compound & symmetry & case & method & remark & result \\
\hline
RuNb₃N₄ & P3m1, trigonal & (0001) in-plane biaxial strain of -0.75% & MACE-MPA-0 (machine-learned potential) & doubtful: it relaxed to a cell whose proportions differ from the given one's by over 8% & energy relative to the unstrained cell 1.069 meV/atom; mean in-plane stress, positive in tension -2.167 GPa \\
Al₃MoTi₄ & Cm, monoclinic & (100) in-plane biaxial strain of -2% & PET-OMAD-S (machine-learned potential) & - & energy relative to the unstrained cell 8.471 meV/atom; mean in-plane stress, positive in tension -4.455 GPa \\
SnTiPb₂O₆ & Pmm2, orthorhombic & (100) in-plane biaxial strain of +2% & DFT (PBEsol) & - & energy relative to the unstrained cell 5.959 meV/atom; mean in-plane stress, positive in tension 3.695 GPa \\
ordered CdS₀.₅Te₀.₅ & P4̄m2, tetragonal & (110) in-plane biaxial strain of +1% & PET-OMat-S (machine-learned potential) & - & energy relative to the unstrained cell 0.766 meV/atom; mean in-plane stress, positive in tension 0.398 GPa \\
willemite-II Si₃N₄ & - & biaxially strained by +3% in the (001) plane, cell otherwise fixed & DFT (PBE) & - & energy relative to the unstrained cell 29.02 meV/atom; mean in-plane stress, positive in tension 15.27 GPa \\
delta-TiN & - & biaxially strained by +2.25% in the (001) plane, cell otherwise fixed & MEAM (force field) & - & energy relative to the unstrained cell 21.11 meV/atom; mean in-plane stress, positive in tension 14.70 GPa \\
alpha′-Ga₂S₃ & Cc, monoclinic & +2.25% [100]/[010] shear strain & DFT (PBE) & - & energy relative to the unstrained cell 0.703 meV/atom; shear stress 0.437 GPa \\
ordered TaAs₀.₅P₀.₅ & Imm2, orthorhombic & (100) in-plane biaxial strain of -0.8% & MACE-MPA-0 (machine-learned potential) & - & energy relative to the unstrained cell 2.457 meV/atom; mean in-plane stress, positive in tension -3.028 GPa \\
Sn₈S₃Se₃Te₂ & Pm, monoclinic & +3% strain applied along the [100] axis & rev-vdW-DF2 & - & energy relative to the unstrained cell 1.543 meV/atom; uniaxial stress, positive in tension 0.597 GPa \\
Ni₇CoSi₃Ge & Pm, monoclinic & +1.2% strain applied along the [001] axis & PET-OMat-S (machine-learned potential) & - & energy relative to the unstrained cell 0.997 meV/atom; uniaxial stress, positive in tension 2.353 GPa \\
AlCuAsCl & R3m, rhombohedral & (0001) in-plane biaxial strain of -2.4% & PET-OMat-S (machine-learned potential) & - & energy relative to the unstrained cell 9.202 meV/atom; mean in-plane stress, positive in tension -2.837 GPa \\
BAlSb₂ & P4̄m2, tetragonal & +2.4% strain applied along the [110] axis & DFT (PBEsol) & - & energy relative to the unstrained cell 2.880 meV/atom; uniaxial stress, positive in tension 1.860 GPa \\
AlN & F4̄3m, cubic & -1% strain applied along the [001] axis & MEAM (force field) & - & energy relative to the unstrained cell 0.339 meV/atom; uniaxial stress, positive in tension -1.017 GPa \\
InS & - & 2D slab, biaxially strained in plane by +1.6% & PBE+D3 & - & energy relative to the unstrained cell 3.856 meV/atom; mean in-plane stress, positive in tension 1.099 N/m \\
Cr2GaC MAX phase & P63/mmc & +3% uniaxial strain along [1-100] & MACE-MPA-0 (machine-learned potential) & - & energy relative to the unstrained cell 7.472 meV/atom; uniaxial stress, positive in tension 6.922 GPa \\
W₂NbC₂N & P3m1, trigonal & (0001) in-plane biaxial strain of +1% & PET-OMat-S (machine-learned potential) & - & energy relative to the unstrained cell 5.205 meV/atom; mean in-plane stress, positive in tension 7.582 GPa \\
TaNbC2 & R-3m & +2.25% uniaxial strain along [0001], other dimensions held & MACE-MPA-0 (machine-learned potential) & - & energy relative to the unstrained cell 9.782 meV/atom; uniaxial stress, positive in tension 12.07 GPa \\
CrNi3 & R-3m & -3.6% biaxial strain in the (0001) plane & MEAM (force field) & - & energy relative to the unstrained cell 41.27 meV/atom; mean in-plane stress, positive in tension -18.34 GPa \\
AlGaNAs & Pmm2, orthorhombic & +0.75% strain applied along the [100] axis & DFT (PBE) & - & energy relative to the unstrained cell 0.309 meV/atom; uniaxial stress, positive in tension 0.768 GPa \\
InPt₄Pr & F4̄3m, cubic & (001) in-plane biaxial strain of +1% & MACE-MPA-0 (machine-learned potential) & - & energy relative to the unstrained cell 1.922 meV/atom; mean in-plane stress, positive in tension 1.562 GPa \\
Sn₂GeSiO₈ & Pmmm, orthorhombic & +0.8% strain applied along the [100] axis & rigid-ion Morse (force field) & - & energy relative to the unstrained cell 0.744 meV/atom; uniaxial stress, positive in tension 2.836 GPa \\
MoSnSe₄ & - & 2D slab, +2.4% in-plane uniaxial strain perpendicular to the shortest lattice vector & PET-OMat-S (machine-learned potential) & - & energy relative to the unstrained cell 3.536 meV/atom; uniaxial stress, positive in tension 1.218 N/m \\
CeTh₂O₆ & Immm, orthorhombic & -1.6% strain applied along the [001] axis & MACE-MPA-0 (machine-learned potential) & - & energy relative to the unstrained cell 2.244 meV/atom; uniaxial stress, positive in tension -3.143 GPa \\
ordered HgS₀.₅Se₀.₅ & P3m1, trigonal & biaxially strained by -3.6% in the (0001) plane, cell otherwise fixed & Stillinger-Weber (force field) & - & energy relative to the unstrained cell 30.60 meV/atom; mean in-plane stress, positive in tension -5.461 GPa \\